Computed values

When In5As4Sb (space group I-4) is calculated with MACE-MPA-0 (machine-learned potential), the volume is 30.9 Å³/atom. We ran PBEsol on YCo4Sn2Ge4 (space group I-42m) and found that its energy of formation is -0.42 eV/atom. When the (101) surface of MgZr5Zn4 (space group P4/mmm) (9.7 Å thick film) is calculated with r²SCAN, the mean distance to the nearest neighbour is 2.841 Å, the distance between the film's outermost nuclei is 8.949 Å and the shortest distance between two atoms is 2.754 Å. We ran r2SCAN+D3(BJ) on Cd4IBr7 (space group Pm) and found that its mean electron mass is 0.29 m_e. When a neutral vacant W site (Vac_W) in WCo2Pt (space group I-4m2) (calculated in a cell of 36 atoms) is calculated with PBEsol, the density of states within about 0.4 eV of the Fermi level is 0.967 states/eV per atom, the spin polarisation near the Fermi level is -35.45 %, the net spin moment of the cell is 15.48 μB and the largest spin moment on one atom is 1.218 μB. We ran HSE03 on MgPt2Ga (space group P4/mmm) and found that its density of states within about 0.4 eV of the Fermi level is 0.204 states/eV per atom. When the (11-20) surface of ZrTiB4 (space group P6/mmm) (4.6 Å film) is calculated with GAM (remark: doubtful), the density of states within about 0.2 eV of the Fermi level is 0.416 states/eV per atom. When a Mo-on-Hf substitution (Mo_Hf) in ScHfP2 (space group I4_1/amd) (1 in every 8 substituted) is calculated with r²SCAN, the lattice constant a is 5.236 Å, the lattice constant c is 10.50 Å, the mean distance from the doped site to its 6 nearest neighbours is 2.580 Å and the change in volume per atom is -1.088 %. We ran HSE06@PBE on CdMg5Te6 (space group Cm) and found that its calculated band gap is 2.76 eV. When the (100) surface of In3Al2P2As3 (space group Imm2) (4.1 Å thick film) is calculated with PET-OMat-S+D3(BJ) (machine-learned potential), the surface energy is 0.69 J/m2. We ran r²SCAN on Mo3Cr (space group P4/mmm) and found that its density of states within about 0.4 eV of the Fermi level is 0.653 states/eV per atom. When BaCuGa3 (space group I4mm) is calculated with PET-OMat-S (machine-learned potential), the lowest optical phonon at the zone centre (negative if imaginary) is 70.97 cm⁻¹.